| Compound | System | Functional | Remark | Log10 of the rate constant of molecular desorption in s⁻¹ (150 °C) |
|---|---|---|---|---|
| clean Cu(111) | dicobalt hexacarbonyl tert-butylacetylene adsorbed on a full inhibitor layer of aniline (bound by aniline → C6H6N* + ½ H2; 5.4 per nm²), 1.48 nm² supercell | transition-state theory on r2SCAN+rVV10 | not checked against measurements; with estimated vibrations | 12.2 |